The (110) facet of white tin (tin) (d_slab = 8.4 Å) was studied in DFT-PBE, where its WF equals 4.34 eV. In the lab, Sn (β (white), I41/amd) shows a work function of 4.42 eV (photoelectric). The (001) surface of MnP-type PdGe in Pnma (6.2 Å film) was studied in DFT-PBEsol, where its WF equals 4.41 eV. Within DFT (LDA), the (110) facet of VCoSi in No. 216 (d_slab = 7.7 Å) is found to have a WF of 4.68 eV. Within DFT-PBE, the (111) surface of Ta in Im-3m (10.5 Å film) is found to have a WF of 3.83 eV. Experiment gives it a work function of 4 eV (bcc, single crystal, (111) face, thermionic emission). The (0001) facet of D019 NbCo3 (d_slab = 8.3 Å) was studied in DFT-PBE, where its WF equals 4.95 eV. The (10-10) facet of ordered In0.5Al0.5As in No. 164 (d_slab = 10.0 Å) was studied in DFT (LDA), where its WF equals 5.17 eV. The (11-20) surface of ZnSnAsSb in R3m (6.4 Å film) was studied in DFT-r2SCAN, where its WF equals 5.04 eV. A film, in (001) orientation, of tantalum disilicide (approximately 9 Å thick) was studied in DFT-PBE, where its WF equals 4.34 eV. The (010) facet of SnSi2CGe2 in No. 44 (d_slab = 7.8 Å) was studied in PBEsol+D3(BJ), where its WF equals 4.53 eV. Within DFT-PBE, the (11-20) surface of PdPtF6 in R-3 (5.3 Å film) is found to have a WF of 7.74 eV. Within DFT-PBE, the (111) surface of Ag3Pt in Pm-3m (9.3 Å film) is found to have a WF of 4.79 eV. The (111) facet of CuAl3 in No. 221 (d_slab = 4.5 Å) was studied in DFT-PBEsol, where its WF equals 4.31 eV. Within DFT-PBEsol, a film, in (11-20) orientation, of AuAg (approximately 7 Å thick) is found to have a WF of 4.80 eV. An ultrathin sheet of TiSSe in No. 186 (layer count 2) was studied in optB88-vdW (remark: doubtful), where its WF equals 5.60 eV. The (101) facet of CuAl2-type chromium diantimonide (d_slab = 4.2 Å) was studied in DFT-r2SCAN, where its WF equals 4.02 eV. The (11-20) surface of Co3ZnSi5 in P3m1 (5.7 Å film) was studied in DFT-PBE, where its WF equals 4.74 eV. Within DFT-r2SCAN, a film, in (010) orientation, of Fe3Co (~8 Å thick ({110} of the parent cubic lattice), outermost Co replaced by Pd) is found to have a WF of 4.86 eV. The (10-10) facet of Nb2N3 in No. 164 (d_slab = 7.8 Å) was studied in DFT (LDA), where its WF equals 3.54 eV. The (10-10) facet of titanium monosulfide in No. 194 (d_slab = 8.3 Å) was studied in DFT (LDA), where its WF equals 4.21 eV. The (001) surface of rutile VO2 in P42/mnm (4.2 Å film) was studied in DFT-PBEsol, where its WF equals 4.78 eV. In the lab, VO2 (P21/c) shows a work function of 4.81 eV. Within DFT (LDA), an ultrathin sheet of Mo2ReS5Se in No. 8 (layer count 2) (remark: doubtful) is found to have a WF of 4.21 eV. The (110) facet of NiCuAl2 in No. 123 (d_slab = 4.1 Å) was studied in DFT-PBEsol, where its WF equals 4.77 eV. The (110) facet of RuCuAl2 in No. 67 (d_slab = 4.3 Å) was studied in DFT-PBE, where its WF equals 4.64 eV. Within DFT-PBEsol, the (10-10) facet of Pt2CuAl6 in No. 164 (d_slab = 7.2 Å) is found to have a WF of 4.43 eV.